Calculated properties

LuLiC$_2$O$_6$ in R$\bar{3}$, No. 148; HSE06+BSE (remark: doubtful); binding energy of the first direct exciton 2.577 eV; lowest dipole-allowed exciton energy 5.385 eV; BSE refractive index at 589 nm 1.819
ScLuRb$_2$S$_4$ in P$\bar{3}$m1, No. 164; HSE06+BSE (remark: doubtful); binding energy of the first direct exciton 0.569 eV; lowest dipole-allowed exciton energy 3.010 eV; BSE refractive index at 589 nm 2.489
MoWBa$_2$O$_8$ in I$\bar{4}$, No. 82; HSE06+BSE; binding energy of the first direct exciton 2.229 eV; lowest dipole-allowed exciton energy 4.689 eV; BSE refractive index at 589 nm 1.929
Cs$_2$H$_2$FCl$_3$ in Fmm2, No. 42; HSE06+BSE; binding energy of the first direct exciton 1.017 eV; lowest dipole-allowed exciton energy 5.130 eV; BSE refractive index at 589 nm 1.685
LaY3O6 in R3; HSE06+BSE (remark: doubtful); binding energy of the first direct exciton 0.553 eV; lowest dipole-allowed exciton energy 5.434 eV; BSE refractive index at 589 nm 2.074
cubic barium fluoride in Fm$\bar{3}$m, No. 225, (110) biaxial strain, ε = +0.8%; G0W0+BSE; binding energy of the first direct exciton 1.261 eV; lowest dipole-allowed exciton energy 8.612 eV; BSE refractive index at 589 nm 1.574; vs experiment: unstrained BaF2 (Fm-3m): refractive index 1.46 (infrared window material)
hafnium titanate in C2/m, No. 12; HSE06+BSE; binding energy of the first direct exciton 0.649 eV; lowest dipole-allowed exciton energy 3.982 eV; BSE refractive index at 589 nm 2.299; vs experiment: HfTiO4 (orthorhombic, Pbcn): refractive index 2.08 (film, at 550 nm, as deposited, XPS Hf:Ti 0.48:0.52)
strontium molybdate in C2/c, No. 15, fixed HgMoO$_4$ cell; HSE06+BSE; binding energy of the first direct exciton 1.521 eV; lowest dipole-allowed exciton energy 3.569 eV; BSE refractive index at 589 nm 2.066; vs experiment: unstrained SrMoO4 (I41/a): refractive index 1.91 (at 589 nm)
lead fluoride in Fm$\bar{3}$m, No. 225; HSE06+BSE; binding energy of the first direct exciton 0.658 eV; lowest dipole-allowed exciton energy 5.239 eV; BSE refractive index at 589 nm 2.024; vs experiment: refractive index 1.731 (β, high-frequency electronic limit, n infinity)
Ti$_3$HfO$_8$ in Pm, No. 6; HSE06+BSE; binding energy of the first direct exciton 1.071 eV; lowest dipole-allowed exciton energy 3.762 eV; BSE refractive index at 589 nm 2.033
SiSO in I2$_1$2$_1$2$_1$, No. 24; HSE06+BSE; binding energy of the first direct exciton 0.686 eV; BSE refractive index at 589 nm 2.039
Ca$_5$B$_3$O$_9$F in Cm, No. 8, uniaxial [010] strain of -1.5%; HSE06+BSE; binding energy of the first direct exciton 0.854 eV; BSE refractive index at 589 nm 1.753